{"formula": "K2Cu2NiO4", "sg": "C2/m", "xc": "HSE06", "calculated E_g [eV]": 2.36}
{"formula": "KMnBr3", "sg": "Pnma", "xc": "r2SCAN+rVV10", "calculated E_g [eV]": 3.12}